Simulation summary

aqueous [Hf(SO4)(H2O)7]²⁺, square antiprismatic, singlet, ligand bound by 1 sulfuryl O; ligand, in any protonation state: sulfate by B3LYP-D4/C-PCM with 12 explicit outer waters -> mean bond length from Hf to the ligand's sulfuryl O 2.131 Å, mean bond length ⟨Hf–Ow⟩ 2.235 Å, total number of HBs donated to the outer solvating waters 11, number of hydrogen bonds donated to the solute by outer-shell water molecules 3